the (001) Hf₂TaC₃ surface (I4/mmm) (film thickness 20.4 Å) was studied in DFT-PBE, where its density of states N(E) averaged over approximately E_F ± 0.2 eV equals 0.193 states/eV per atom.
Within PBE+rVV10L, a two-dimensional structure of Hf₃VSe₈ (C2/m) (2L) (remark: doubtful) is found to have a density of states N(E) averaged over approximately E_F ± 0.2 eV of 0.484 states/eV per atom.
the (101̄0) Cu₅Zn surface (P3̄m1) (film thickness 6.6 Å) was studied in BLYP (remark: doubtful), where its density of states N(E) averaged over approximately E_F ± 0.2 eV equals 0.327 states/eV per atom.
Within r2SCAN+D3(BJ), a two-dimensional structure of 1T-TiSe₂ (3L) is found to have a density of states N(E) averaged over approximately E_F ± 0.2 eV of 0.222 states/eV per atom.
the (101) C16 Zr₂Ni surface (I4/mcm) (film thickness 6.1 Å) was studied in DFT-PBE, where its density of states N(E) averaged over approximately E_F ± 0.2 eV equals 1.270 states/eV per atom.
Within DFT-PBEsol, the (001) rock-salt TiC surface (film thickness 4.3 Å) is found to have a density of states N(E) averaged over approximately E_F ± 0.2 eV of 0.231 states/eV per atom.
Within RPBE, the (010) NbTaSi₂ surface (Amm2) (film thickness 8.2 Å) is found to have a density of states N(E) averaged over approximately E_F ± 0.2 eV of 0.465 states/eV per atom.
Within DFT-PBE, the (001) ε-Ti₂N surface (film thickness 4.5 Å) is found to have a density of states N(E) averaged over approximately E_F ± 0.2 eV of 1.038 states/eV per atom.
the (001) beta-tin Si surface (I4₁/amd) (film thickness 16.5 Å) was studied in DFT-PBEsol, where its density of states N(E) averaged over approximately E_F ± 0.2 eV equals 0.375 states/eV per atom.
The (100) surface of BaSi (Cmcm) (7.4 Å film) was studied in r2SCAN+SOC, where its density of states N(E) averaged over approximately E_F ± 0.2 eV equals 0.752 states/eV per atom.
A two-dimensional structure of Mo₄STe₇ (Pm) (2L) was studied in optB86b-vdW, where its density of states N(E) averaged over approximately E_F ± 0.2 eV equals 0.327 states/eV per atom.
the (100) MoSi2-type Zr₂Pd surface (film thickness 6.6 Å) was studied in WC, where its density of states N(E) averaged over approximately E_F ± 0.2 eV equals 1.040 states/eV per atom.
the (112̄0) HfWN₂ surface (P6̄m2) (film thickness 3.7 Å) was studied in DFT (LDA), where its density of states N(E) averaged over approximately E_F ± 0.2 eV equals 0.595 states/eV per atom.
the (010) Ti₂SiGe surface (C2/m) (film thickness 5.5 Å) was studied in DFT-PBE, where its density of states N(E) averaged over approximately E_F ± 0.2 eV equals 1.018 states/eV per atom.
1T-PtSSe was studied in optB88-vdW (remark: doubtful: it relaxed to a cell whose proportions differ from the given one's by over 8%), where its density of states N(E) averaged over approximately E_F ± 0.2 eV equals 0.065 states/eV per atom.
The (010) surface of TaNbAsP (Imm2) (6.8 Å film) was studied in optB88-vdW, where its density of states N(E) averaged over approximately E_F ± 0.2 eV equals 0.615 states/eV per atom.
Within DFT-PBE, ScHfCu₂ (P4/mmm) is found to have a density of states N(E) averaged over approximately E_F ± 0.2 eV of 1.105 states/eV per atom.
Within DFT-PBE, Ta₂CuAl (Pmmm) is found to have a density of states N(E) averaged over approximately E_F ± 0.2 eV of 0.518 states/eV per atom, an avg. Fermi velocity v_F of 3.907 10⁵ m/s, a Hill shear modulus of 68.30 GPa, a VRH Young's modulus of 180.6 GPa, a Poisson's ratio (Voigt–Reuss–Hill average) of 0.322 and a polycrystalline longitudinal sound velocity of 4.697 km/s.
Within rev-vdW-DF2, the (112̄0) MoWN₂ surface (P6̄m2) (film thickness 8.5 Å) is found to have a density of states N(E) averaged over approximately E_F ± 0.2 eV of 0.504 states/eV per atom.
Within DFT-r2SCAN, the (001) orthorhombic TiNiSi surface (film thickness 10.4 Å) is found to have a density of states N(E) averaged over approximately E_F ± 0.2 eV of 0.732 states/eV per atom.
the (010) W₂Si₃Ge surface (Amm2) (film thickness 4.6 Å) was studied in DFT (LDA) (remark: doubtful), where its density of states N(E) averaged over approximately E_F ± 0.2 eV equals 0.735 states/eV per atom.
α-Zr (P63/mmc) was studied in RPBE, where its density of states N(E) averaged over approximately E_F ± 0.2 eV equals 0.985 states/eV per atom.
the (110) CsCl-type FeRh surface (film thickness 8.5 Å) was studied in DFT-PBEsol, where its density of states N(E) averaged over approximately E_F ± 0.2 eV equals 0.859 states/eV per atom, its spin polarization ratio near the Fermi energy equals -62.89 % and its maximum local spin moment equals 3.227 Bohr magnetons.
the (100) Si₅C₂Ge₃ surface (I4̄m2) (film thickness 3.6 Å) was studied in optB88-vdW, where its density of states N(E) averaged over approximately E_F ± 0.2 eV equals 0.191 states/eV per atom.